DFT results

formula, symmetry, system, functional, remark, result
triclinic Cu2C3Se3, P-1, (1 1 1) surface plane, the study of adsorption in HSE06 (starting from r2SCAN's structures), -, ΔE_H* (HSE06) 0.459 eV
orthorhombic LaRh5P2, Immm, (1 0 3) surface plane, the study of adsorption in HSE06 (starting from r2SCAN's structures), -, ΔE_H* (HSE06) -0.82 eV; CO adsorption energy (HSE06) -2.042 eV; HSE06 adsorption energy difference E_ads(H) − E_ads(CO) 1.22 eV
SrGe2, P-3m1, (01-11) surface, the study of adsorption in HSE06 (starting from r2SCAN's structures), -, ΔE_H* (HSE06) -0.34 eV; ΔE_S* (HSE06) -1.32 eV; ΔΔE_ads(H − S) from HSE06 hybrid DFT 0.98 eV
trigonal Sc2HfN3, P-3m1, (10-12) surface plane, the study of adsorption in HSE06 (starting from r2SCAN's structures), -, ΔE_H* (HSE06) -0.33 eV; ΔE_N* (HSE06) 0.62 eV; ΔΔE_ads(H − N) from HSE06 hybrid DFT -0.95 eV
triclinic Pd13S2, P-1, (0 0 1) surface plane, the study of adsorption in HSE06 (starting from r2SCAN's structures), -, ΔE_H* (HSE06) -0.60 eV; ΔE_S* (HSE06) -1.279 eV; ΔΔE_ads(H − S) from HSE06 hybrid DFT 0.68 eV
tetragonal ZrZnGa2, P4/mmm, (1 1 1) surface plane, the study of adsorption in HSE06 (starting from r2SCAN's structures), -, ΔE_H* (HSE06) -0.387 eV
tetragonal Cu2BeSnTe4, I-42m, "(0 0 1) surface plane, slab: large", the study of adsorption in HSE06 (starting from r2SCAN+rVV10's structures), at this coverage, ΔE_H* (HSE06) 1.12 eV
Li2NiGa, F-43m, (111) surface, the study of adsorption in HSE06 (starting from r2SCAN's structures), -, ΔE_H* (HSE06) -0.57 eV; ΔE_S* (HSE06) -2.00 eV; ΔΔE_ads(H − S) from HSE06 hybrid DFT 1.43 eV
tetragonal NaNi4As3, P4/mmm, (1 0 2) surface plane, the study of adsorption in HSE06 (starting from r2SCAN's structures), -, ΔE_H* (HSE06) 0.126 eV; CO adsorption energy (HSE06) -1.22 eV; HSE06 adsorption energy difference E_ads(H) − E_ads(CO) 1.34 eV
TbIrGa3, Pnma, (101) surface, the study of adsorption in HSE06 (starting from r2SCAN's structures), -, ΔE_H* (HSE06) -0.48 eV; ΔE_S* (HSE06) -2.306 eV; ΔΔE_ads(H − S) from HSE06 hybrid DFT 1.83 eV
NbSeBr3, P2/c, "(110) surface, slab: large", the study of adsorption in HSE06 (starting from r2SCAN+rVV10's structures), -, ΔE_H* (HSE06) 1.14 eV
antiperovskite Ti3InC, -, (1 0 0) surface plane, the study of adsorption in HSE06 (starting from r2SCAN's structures), -, ΔE_H* (HSE06) -0.94 eV
tetragonal BaS3, P-421m, (1 0 1) surface plane, the study of adsorption in HSE06 (starting from r2SCAN's structures), -, ΔE_H* (HSE06) 0.47 eV
hexagonal Zr2GeN, P63/mmc, (10-10) surface plane, the study of adsorption in HSE06 (starting from r2SCAN's structures), -, ΔE_H* (HSE06) -0.22 eV
Zr3Te2S4, P3m1, (0001) surface, the study of adsorption in HSE06 (starting from r2SCAN+rVV10's structures), on one of two sides that nearly tie, ΔE_H* (HSE06) 0.98 eV
wurtzite ZnO, P63mc, "(11-20) surface, slab: large", the study of adsorption in HSE06 (starting from r2SCAN's structures), at this coverage, ΔE_H* (HSE06) 0.566 eV